PBEsol on HSE06 geometries predicts that the H_i–Ta_Hf center in HfO2 (space group Pca2_1, #29) (charge -3, spin 1/2, about C1 symmetry, nucleus: O with 3 Hf at 2.10 to 2.24 Å and 1 Ta at 2.33 Å, 2.33 Å from the atom with the most spin) (remark: the electron may be partly the host's own; the sign means little, as η is near 1) has an oxygen-17 quadrupole coupling constant (QCC) of -1.20 MHz.